Simulation summary

PBEsol gives ordered Mg0.2Zn0.8O [P3m1] (uniaxially strained by +3% along [1-100]) a calculated band gap of 0.83 eV. Measurements on Mg0.2Zn0.8O (alloy, wurtzite, P63mc) find an optical gap of 3.75 eV (film, 300 K, nominal composition, Mg fraction 0.1725 by EDX, Tauc plot of absorption). GW (G0W0 from PBEsol) predicts that MgIn2HfO6 [P-3m1] has a calculated band gap of 2.81 eV. LDA gives Sb [P4/mmm] a calculated band gap of 0.00 eV. As measured, Sb (amorphous) has a band gap of 0.1 eV. r²SCAN0 gives In5PAs4 [I-4] (-2% biaxial strain in the (001) plane) a calculated band gap of 1.47 eV. SCAN predicts that Ti2N2O [Cmc21] has a calculated band gap of 2.34 eV. PBE predicts that ordered HgS0.5Te0.375Se0.125 [P3m1] has a calculated band gap of 0.00 eV. PBE gives YPb2TaO6 [Amm2] (uniaxially strained by +4.5% along [010]) a calculated band gap of 2.84 eV. PBEsol gives a two-dimensional crystal of GaSe a calculated band gap of 2.10 eV.